DFT results

formula	case	theory	result
gaseous AsOBr⁺	doublet, cation of: bromooxoarsenic	ωB97X-D3(BJ)	internuclear separation R(As–O) 1.682 Å; internuclear separation R(As–Br) 2.225 Å; bond angle ∠(Br–As–O) 93 degrees
gaseous AsOBr3⁻	doublet, anion of: tribromooxoarsenic	ωB97X-D3(BJ)	internuclear separation R(As–O) 1.613 Å; distance from the arsenic centre to a ligand bromine atom 2.502 Å; smallest bromine–arsenic–bromine angle 110 degrees; maximum Br-As-Br angle 111 degrees; bond angle ∠(Br–As–O) 109 degrees